Task: estimate the GGA-PBEsol result for In₂AlNSb₂ [#44].
Answer: volume 24.4 Å3/atom

Task: estimate the SevenNet-0 (machine-learned potential) result for 2H delafossite AgCoO₂ (+1.5% biaxial strain in the (0001) plane).
Answer: strain energy 3.730 meV per atom and avg. in-plane stress (+ = tension) 3.260 GPa

Q: What does PBE+U give for GeSiN₂O [#4]?
A: The electron effective mass is 0.51 mₑ.

Task: estimate the GGA-PBEsol result for ordered Sn₀.₅Si₀.₅O₂ [#65] (+1.5% biaxial strain in the (010) plane) (remark: without LO-TO splitting).
Answer: top zone-centre optical mode 799 1/cm

Q: What does GGA-PBE give for PtPdGe₂ [#31] (+2% uniaxial strain along [100])?
A: The longest Pd bond length in the first coordination shell is 3.033 Å and the average lateral strain is -0.736 %.

Q: What does r²SCAN give for cubic perovskite PbZrO₃ (remark: doubtful: it includes the strain energy of another functional's geometry)?
A: The relative total energy (Amm2 phase taken as zero) is 47.46 meV per atom.

Q: What does GGA-PBE give for InScTe₃ [#9]?
A: The mass density is 4.836 g/cm^3, the average distance from each atom to its closest neighbor is 2.831 Å, the lattice parameter along the a axis is 15.29 Å, the cell parameter along the b axis is 6.822 Å, the c lattice constant is 8.534 Å and the angle β between the conventional lattice vectors a and c is 123.2 deg.

Q: What does revPBE give for NiAs-type MgTe?
A: The static εr is 21.9.
Experimentally, MgTe (β, wurtzite, P63mc) has a static permittivity of 6.1.

Task: estimate the GGA-PBE result for ordered SnS₁.₇₅Se₀.₂₅ [#160].
Answer: volume 24.8 Å3/atom

Q: What does MACE-MPA-0 (machine-learned potential) give for orthorhombic tridymite (SiO₂) [#20] (+1.5% uniaxial strain along [010])?
A: The strain energy is 0.727 meV per atom and the uniaxial normal stress (compression negative) is 0.969 GPa.

Task: estimate the GGA-PBEsol result for ordered Sn₀.₅Ge₀.₅As [#122].
Answer: volume 24.0 Å3/atom

Q: What does GGA-PBE give for rock-salt TiN [#225]?
A: The E_form is -1.70 eV atom⁻¹.
When TiN (Fm-3m) is measured, the formation enthalpy is -337.86 kJ/mol (298 K).

Task: estimate the HSE06@PBE result for Sn₂ZrPbO₆ [#225].
Answer: calculated smallest valence-to-conduction band gap at the same k-point 2.858 eV

Task: estimate the GGA-PBEsol result for PbSb [#187].
Answer: near-Fermi-level density of states (DOS, window half-width ≈ 0.2 eV) 0.550 states/eV per atom

Task: estimate the GGA-PBEsol result for Fe6CoPt [P4/mmm].
Answer: E_form -0.03 eV atom⁻¹

Q: What does RPBE give for AuCuSn₂ [#164] (+2% biaxial strain in the (0001) plane)?
A: The volume is 22.9 Å3/atom.

Q: What does GGA-PBEsol give for CsLuS₂ [#194] (-1.5% biaxial strain in the (0001) plane)?
A: The strain energy is 4.059 meV per atom and the avg. in-plane stress (+ = tension) is -1.550 GPa.

Task: estimate the GGA-PBEsol result for ordered Sc₀.₇₅In₀.₂₅N [#139].
Answer: calculated smallest valence-to-conduction band gap at the same k-point 0.653 eV

Q: What does PET-OMAD-S (machine-learned potential) give for ordered In₀.₅Ga₁.₅O₃ [#146] (-0.8% biaxial strain in the (0001) plane)?
A: The strain energy is 1.766 meV per atom and the avg. in-plane stress (+ = tension) is -3.401 GPa.

Task: estimate the r²SCAN+rVV10 result for Mg2ZrTiO6 [P4/mmm].
Answer: E_form -2.75 eV atom⁻¹

Q: What does revPBE give for Ba2LaFe3O9 [P-3m1]?
A: The net magnetic moment μ is 0.68 μB per atom.

Q: What does GGA-PBEsol give for AgZn [#123] (started as Cmmm)?
A: The incompressibility is 115 GPa.

Q: What does r²SCAN give for MgSiAs2O8 [Amm2] (+2% uniaxial strain along [010])?
A: The volume is 11.3 Å3/atom.

Q: What does vdW-DF give for AgSbS₂ [#160]?
A: The hole conductivity effective mass (directional harmonic mean) is 0.321 mₑ.